Computed values

PBEsol run on (0001)-oriented TaGe₂ surface (P6₂22), 11.2 Å thick finished: surface energy σ = 2.04 J/m2
PET-OMAD-S (machine-learned potential) run on (001)-oriented AlW₂ surface (Fmmm), 13.1 Å thick finished: surface energy σ = 3.90 J/m2